At the HSE06+D3(BJ)//r2SCAN+rVV10 level, Rh_4 cluster on the clean α-MoO3(010) surface (lowest form found, unreacted with the surface) (remark: the same calculation in r2SCAN+rVV10 missed its lab check; an atom lies within the surface; includes a change of depth between the clusters) shows an energy to split into adsorbed clusters of 2 and 2 atoms of 1.12 eV.